{"compound": "Ge2 Ti1 Zr2", "space_group": "No. 127", "method": "TPSS", "density of states within about 0.4 eV of the Fermi level [states/eV per atom]": 0.850}
{"compound": "Ca1 Ir1 Ni1 P2", "space_group": "No. 119", "system": "Te-on-P substitution, 1 in 10", "method": "rVV10", "density of states within about 0.4 eV of the Fermi level [states/eV per atom]": 0.485}
{"compound": "Y5HfN6", "space_group": "C2/m", "system": "neutral Y vacancy (site 1 of 3), 36-atom cell", "method": "r2SCAN+D3(BJ)-ATM", "density of states within about 0.4 eV of the Fermi level [states/eV per atom]": 0.015}
{"compound": "θ-Al2Cu", "space_group": "I4/mcm", "system": "Li substituting for Al, 3.12% Li", "method": "DFT (PBEsol)", "density of states within about 0.4 eV of the Fermi level [states/eV per atom]": 0.335}
{"compound": "Ca4 In1 Sb1", "space_group": "No. 123", "method": "HSE06 hybrid DFT", "density of states within about 0.4 eV of the Fermi level [states/eV per atom]": 0.240}
{"compound": "Cu1 Nb1 Pt1 Rh1", "space_group": "No. 119", "system": "Fe-on-Rh substitution, 1 in 8", "method": "r2SCAN meta-GGA", "density of states within about 0.4 eV of the Fermi level [states/eV per atom]": 0.431, "spin polarisation near the Fermi level [%]": -6.81, "net spin moment of the cell [μB]": 1.867, "largest spin moment on one atom [μB]": 2.626}
{"compound": "TaCr2", "space_group": "Fd-3m", "system": "Au substituting for Cr, 1 in 16", "method": "HSE06 hybrid DFT", "density of states within about 0.4 eV of the Fermi level [states/eV per atom]": 0.584}
{"compound": "C7 Hf3 Nb1 Ta3", "space_group": "No. 107", "system": "P-on-C substitution (site 1 of 7), 14.3% P", "method": "DFT (PBEsol)", "density of states within about 0.4 eV of the Fermi level [states/eV per atom]": 0.293}
{"compound": "Mg9GaSn2", "space_group": "P4/mmm", "system": "In substituting for Sn, 1 in 8", "method": "sX-LDA", "density of states within about 0.4 eV of the Fermi level [states/eV per atom]": 0.356}
{"compound": "Al3 Mn1 Si2 Y3", "space_group": "No. 189", "method": "HSE06 hybrid DFT", "remark": "not the ground state", "density of states within about 0.4 eV of the Fermi level [states/eV per atom]": 0.343, "spin polarisation near the Fermi level [%]": 3.41, "largest spin moment on one atom [μB]": 3.872}
{"compound": "rutile ruthenium dioxide", "system": "Cd-on-Ru substitution, 6.25% Cd", "method": "r2SCAN meta-GGA", "density of states within about 0.4 eV of the Fermi level [states/eV per atom]": 0.597}
{"compound": "NiAl2O4", "space_group": "I41/amd", "system": "Sc substituting for Ni, 1 in 4", "method": "DFT (PBEsol)", "density of states within about 0.4 eV of the Fermi level [states/eV per atom]": 0.311, "spin polarisation near the Fermi level [%]": -99.71, "net spin moment of the cell [μB]": 5, "largest spin moment on one atom [μB]": 1.398}